Simulation summary

tetragonal In3Cr4Hf (#123); PET-OMat-S (machine-learned potential); V/N: 17.7 Å3/atom
tetragonal Co2TiHfGe4 (#99); PBEsol; V/N: 14.7 Å3/atom
orthorhombic Al4GaY2Si (#38), (001) plane strained biaxially by -0.75%; PBEsol; V/N: 18.5 Å3/atom
orthorhombic SnCu2Cs2Te4 (#21); r2SCAN; V/N: 34.6 Å3/atom